## Fe3Co3NiPd2 (P31m)
DFT-PBE results
remark: doubtful: it includes the strain energy of another functional's geometry
enthalpy of formation: 0.1 eV/atom

## Sn2ScBiSb2Te8, freestanding sheet
DFT (r2SCAN) results
remark: doubtful: it includes the strain energy of another functional's geometry
enthalpy of formation: -0.4 eV/atom

## ScInN2 (R-3m)
MACE-MPA-0 (machine-learned potential) results
enthalpy of formation: -0.8 eV/atom

## ZrTiSe4 (P2/m)
vdW-DF-C09 results
remark: doubtful: it includes the strain energy of another functional's geometry
enthalpy of formation: -1.3 eV/atom

## SiSn (Cm)
PET-OMat-S (machine-learned potential) results
enthalpy of formation: 0.1 eV/atom

## Sn3S2Se4 (C2/m)
PBE+D3(BJ) results
enthalpy of formation: -0.4 eV/atom

## CdZn5Se5Te (Cm)
DFT-PBEsol results
enthalpy of formation: -0.6 eV/atom

## Al4SbAs3 (P-43m)
PET-MAD-S 1.6 (machine-learned potential) results
enthalpy of formation: -0.5 eV/atom

## SnGeBi4Te8 (C2/m), sheet, 1 layer
rev-vdW-DF2 results
enthalpy of formation: -0.2 eV/atom

## InGa3Sb2As2 (Amm2)
PET-OMat-S (machine-learned potential) results
enthalpy of formation: -0.2 eV/atom

## Ta5NbC3 (Cm)
DFT-PBEsol results
remark: doubtful: it includes the strain energy of another functional's geometry
enthalpy of formation: -0.6 eV/atom

## TiAl (P-6m2)
DFT-PBE results
remark: doubtful: it includes the strain energy of another functional's geometry
enthalpy of formation: -0.2 eV/atom
experimental value: TiAl (γ, P4/mmm): formation enthalpy -75.32 kJ/mol, or -0.3903 eV/atom (300 K)

## MoWSeTe3 (Pmm2)
DFT-PBE results
remark: doubtful: it includes the strain energy of another functional's geometry
enthalpy of formation: -0.2 eV/atom

## NaLiSi4N6 (Cm)
DFT-PBEsol results
enthalpy of formation: -1.2 eV/atom

## Rb2Au2IBr5 (P1)
PW91 results
remark: doubtful: it includes the strain energy of another functional's geometry
enthalpy of formation: -0.9 eV/atom

## NbSiAs (P4/nmm)
MACE-MPA-0 (machine-learned potential) results
enthalpy of formation: -0.6 eV/atom

## TiPtSi (Pnma)
DFT-PBE results
enthalpy of formation: -1.0 eV/atom

## Sc3AlIn2N6 (C2/m)
DFT-PBEsol results
enthalpy of formation: -1.1 eV/atom

## B2PN (P-4m2)
DFT (r2SCAN) results
enthalpy of formation: -0.4 eV/atom

## Ga3PAsSb (Imm2)
MACE-MPA-0 (machine-learned potential) results
enthalpy of formation: -0.3 eV/atom

## Co2GeSi (P2_1)
MACE-MPA-0 (machine-learned potential) results
enthalpy of formation: -0.4 eV/atom

## Ga3As2Sb (P3m1)
DFT-PBE results
enthalpy of formation: -0.3 eV/atom

## TiGe3S4Se4, freestanding sheet
PET-OMAD-S (machine-learned potential) results
enthalpy of formation: -0.4 eV/atom

## CdGeSe2 (R3m)
DFT (r2SCAN) results
remark: doubtful: it includes the strain energy of another functional's geometry
enthalpy of formation: -0.2 eV/atom

## In4TeSeS2 (Cm)
PET-MAD-S 1.6+D3(BJ) (machine-learned potential) results
enthalpy of formation: -0.6 eV/atom

## InGaSSe (R3m), sheet, 1 layer
r2SCAN+D3(BJ) results
remark: doubtful: it includes the strain energy of another functional's geometry
enthalpy of formation: -0.7 eV/atom

## Co2Ni2Cu (R-3m)
DFT-PBEsol results
enthalpy of formation: 0.1 eV/atom

## ScGe2SbS5 (P3m1), freestanding sheet, 1 layer
rev-vdW-DF2 results
enthalpy of formation: -0.8 eV/atom

## MoSeTe (Cm)
rev-vdW-DF2 results
enthalpy of formation: -0.5 eV/atom

## W3MoS4O4 (Cm)
DFT (r2SCAN) results
remark: doubtful: it includes the strain energy of another functional's geometry
enthalpy of formation: -1.4 eV/atom

## Hf2ReS3Se3, freestanding sheet
DFT-PBE results
enthalpy of formation: -1.0 eV/atom

## Au3Cu3In2Sn (P3m1)
DFT (LDA) results
remark: doubtful: it relaxed to a cell whose proportions differ from the given one's by over 8%
enthalpy of formation: 0.1 eV/atom